rhombohedral gallium(III) selenide (space group R-3, no. 148) by DFT-HSE06 (remark: doubtful: it includes the strain energy of another functional's geometry) → energy of formation -0.47 eV/atom; vs lab value: Ga2Se3 (phase not stated): formation enthalpy -406 kJ/mol (298 K, emf cell)
tetragonal MnPdN2 (space group I-42d, no. 122) by PET-OMat-S (machine-learned potential) → energy of formation 0.04 eV/atom
monoclinic Ba3SrMn2O6 (space group C2, no. 5) by DFT-r2SCAN → energy of formation -2.60 eV/atom
tetragonal TaMnCu6 (space group P4/mmm, no. 123) by DFT-PBEsol → energy of formation 0.20 eV/atom
hexagonal Hf5AlC2 (space group P-6m2, no. 187) by PET-OMat-S (machine-learned potential) → energy of formation -0.61 eV/atom
Nb3Mo5 (space group P4/mmm) by DFT-PBEsol → energy of formation -0.12 eV/atom
orthorhombic Zn4S2SeTe (space group Ama2, no. 40) by DFT-HSE06 → energy of formation -0.79 eV/atom
monoclinic AlBiS2 (space group P2/c, no. 13) by DFT-HSE06 (remark: doubtful: it includes the strain energy of another functional's geometry) → energy of formation -0.82 eV/atom
VCoGe (space group P4/nmm) by PET-OMat-S (machine-learned potential) → energy of formation -0.07 eV/atom
hexagonal SrAu5 (space group P6/mmm, no. 191) by SCAN+rVV10 → energy of formation -0.53 eV/atom
Nb4C3P (space group R-3m) by TM → energy of formation -0.70 eV/atom
trigonal Ru3Ag2Co7 (space group P3m1, no. 156) by SevenNet-0 (machine-learned potential) → energy of formation 0.24 eV/atom